First-principles data

crystal; symmetry; method; result
CoIrPt; I4mm; r2SCAN meta-GGA; "electrons per atom (filled shells, Co 3d) 7.6; band centre from the Fermi level (filled shells, Co 3d) -2.76 eV; electrons per atom (filled shells, Ir 5d) 8.0; band centre from the Fermi level (filled shells, Ir 5d) -3.40 eV; electrons per atom (filled shells, Pt 5d) 8.9; band centre from the Fermi level (filled shells, Pt 5d) -3.94 eV"
Hf6FeAl2; P-62m; r2SCAN meta-GGA; largest spin moment within a sphere 1.27 μB
Sc3Hf4TiN8; R-3m; r2SCAN meta-GGA; energy of formation -2.05 eV per atom
HfNbZn2; P4/mmm; r2SCAN meta-GGA; volume 16.8 Å³ per atom
BaNiGa3; Cmcm; r2SCAN meta-GGA; "absorption of a small sphere in water (400 to 700 nm) 21 μm²/μm³; absorption of a small sphere in water (700 to 1350 nm) 4.7 μm²/μm³"
Mn2PdAu5; Pbam; r2SCAN meta-GGA; "electrons per atom (filled shells, Mn 3d) 5.4; band centre from the Fermi level (filled shells, Mn 3d) -3.80 eV; electrons per atom (filled shells, Pd 4d) 9.5; band centre from the Fermi level (filled shells, Pd 4d) -2.96 eV; electrons per atom (filled shells, Au 5d) 9.7; band centre from the Fermi level (filled shells, Au 5d) -4.93 eV"
BaSrMgAs2; Cmc21; r2SCAN+rVV10 shifted to the HSE06 gap; "calculated onset above band gap 0.15 eV; onset of direct absorption at 10 per μm 2.32 eV; direct absorption at 589 nm 4.5 per μm; efficiency of an ideal solar cell 0.5 μm thick by direct absorption 24.8 %"
PtBi2; Pbca; r2SCAN+rVV10; "states at the Fermi level per eV per atom of its element (Pt 5d) 0.13; states at the Fermi level per eV per atom of its element (Bi 6s) 0.032; states at the Fermi level per eV per atom of its element (Bi 6p) 0.22"